When a zinc-for-cadmium substitution in orthorhombic Sr2CdO3 (Imm2) (1/5 substitution) is calculated with DFT (r2SCAN), the theoretical widest gap near the Fermi level is 2.015 eV and the theoretical gap between filled and empty levels is 2.015 eV. We ran DFT (LDA) on orthorhombic TiV3S8 (Immm) and found that its volume is 17 Å³ per atom. When the hexagonal HoCd2(11-20) surface (P6/mmm) (film thickness 9.8 Å) is calculated with DFT-PBEsol, the mean distance to the nearest neighbour is 2.979 Å, the distance between the film's outermost nuclei is 7.509 Å and the shortest distance between two atoms is 2.798 Å. We ran DFT (LDA) on CsCrP2S7 (C2) and found that its largest spin moment on one atom is 3.124 μB. When triclinic V9S8 (P1) is calculated with DFT-PBEsol (remark: doubtful: the average over energy may be far from the value at the Fermi level itself, and can even change the other way), the density of states within about 0.4 eV of the Fermi level is 0.601 states/eV per atom. We ran PET-OMAD-S (machine-learned potential) on a tellurium-for-selenium substitution (site 1 of 3) in monoclinic MgZr4Se8 (C2/m) (1/16 substitution) and found that its substitution energy is 0.8 eV. We ran hybrid DFT (HSE06) on the (11-20) surface of SrMgPd2 (R-3m) (6.8 Å film) (remark: doubtful: it includes the strain energy of another functional's geometry) and found that its surface energy is 0.9 J/m². When a neutral S-on-Se antisite (site 3 of 4) in a sheet of Sn3GeS4Se4 (36-atom cell) is calculated with DFT (r2SCAN), the ionization potential is 6.3 eV. We ran DFT-PBEsol on a thin film exposing the (10-10) face of Na3Sr3Sb2Bi (thickness t ≈ 14 Å (ordered-cell indices)) and found that its theoretical band gap is 0.4 eV. When the (101) surface of Ba4SnP (P4/mmm) (18.2 Å film) is calculated with DFT-PBEsol, the theoretical band gap is 0.0 eV. When rhombohedral NaCeSe2 (R-3m) is calculated with DFT (r2SCAN), the volume is 28 Å³ per atom. When a nitrogen-for-carbon substitution in hexagonal Y2CSe (P63/mmc) (1/8 substitution) is calculated with hybrid DFT (HSE06), the substitution energy is -2.4 eV. We ran MACE-MPA-0 (machine-learned potential) on monoclinic Pt2Co4NiIr3Al10 (Cm) and found that its volume is 13 Å³ per atom. We ran PET-OMat-S (machine-learned potential) on the hexagonal Zn3SeTe2(10-10) surface (P63mc) (film thickness 10.9 Å) and found that its surface energy is 0.2 J/m². We ran DFT-PBEsol on a neutral Au-on-Pt antisite in PtAu (P63/mmc) (48-atom cell, Pt-rich) and found that its defect formation energy is -0.1 eV. We ran DFT (r2SCAN) on the (010) surface of TiNi2CuAl2 (Amm2) (8.5 Å film) and found that its mean distance to the nearest neighbour is 2.480 Å, its distance between the film's outermost nuclei is 6.761 Å and its shortest distance between two atoms is 2.417 Å. When N substituting for O (next to 2 Ir) in Y2Ir2O7 (Fd-3m) (1 in 28) is calculated with DFT-PBEsol, the substitution energy is 2.6 eV. We ran DFT (r2SCAN) on orthorhombic HfZr5Si3 (Amm2) and found that its bulk modulus is 133 GPa. We ran vdW-DF-cx on a neutral missing selenium atom (site 5 of 7) in trigonal ordered Hf0.75Zr0.25Se1.75Te0.25 (P3m1) (periodic cell with 36 atoms) and found that its density of states within about 0.4 eV of the Fermi level is 0.329 states/eV per atom. When a neutral missing lanthanum atom (3-fold site) in rhombohedral LaB2C (R-3m) (48-site supercell, all Δμ = 0 relative to the elemental phases) is calculated with vdW-DF (remark: doubtful: it includes the strain energy of another functional's geometry), the defect formation energy is 4.3 eV. When the cubic K3CrH6(110) surface (Fm-3m) (film thickness 5.9 Å) is calculated with DFT-PBEsol, the surface energy is 0.3 J/m². When tetragonal CuSnSb2 (I-42d) is calculated with DFT (LDA), the density of states within about 0.4 eV of the Fermi level is 0.456 states/eV per atom. We ran DFT (r2SCAN) on a sodium-for-scandium substitution in hexagonal ScTe (P63/mmc) (1/16 substitution) and found that its substitution energy is -0.1 eV. We ran r²SCAN+D3(BJ)-ATM on a ruthenium-for-niobium substitution in orthorhombic BaNb2O6 (Pbam) (1/8 substitution) and found that its net spin moment of the cell is 3 μB and its largest spin moment on one atom is 1.657 μB.